DFT results

With HSE, we obtain for a thin (100)-oriented layer of Li$_5$CuO$_4$ (≈10-Å-thick layer with the outermost Li substituted by Na, indices in the ordered crystal's lattice basis) a computed minimum vertical band gap of 2.224 eV.